gas-phase reaction between Sn(CH₃)₄ and SiHCl yielding the insertion product Sn(SiHClCH₃)(CH₃)₃ by ωB97X-D3(BJ) => activation entropy at 298 K and 1 bar (from separated reactants, singlet path) -162.5 J/(mol K), zero-point contribution to the activation enthalpy (from separated reactants, singlet path) 7.1 kJ/mol
gas-phase ligand exchange TiCpCl3 + AlCl3 → TiCl4 + AlCpCl2 by ωB97X-D3(BJ) => activation entropy at 298 K and 1 bar (from separated reactants, singlet path) -194.6 J/(mol K), zero-point contribution to the activation enthalpy (from separated reactants, singlet path) -1.8 kJ/mol